Within BEEF-vdW, on RPBE's structures, a (111)-oriented surface of L12 Ni3Al is found to have an adsorption energy of H by BEEF-vdW of -0.60 eV, an adsorption energy of O by BEEF-vdW of -0.31 eV and an adsorption energy of H less that of O by BEEF-vdW of -0.29 eV.
Within BEEF-vdW, on RPBE's structures, the (101) surface of Mo2RuB2 (space group P4/mnc) (slab: large) is found to have an adsorption energy of H by BEEF-vdW of -0.54 eV.
The (010) surface of HfTi3N (space group Pmn21) was studied in BEEF-vdW, on RPBE's structures, where its adsorption energy of H by BEEF-vdW equals -0.95 eV.
Within BEEF-vdW, on RPBE's structures, a (010)-oriented surface of orthorhombic Hf3Zn11 (space group Cmmm) (slab: large) is found to have an adsorption energy of H by BEEF-vdW of 0.27 eV, an adsorption energy of N by BEEF-vdW of -0.30 eV and an adsorption energy of H less that of N by BEEF-vdW of 0.58 eV.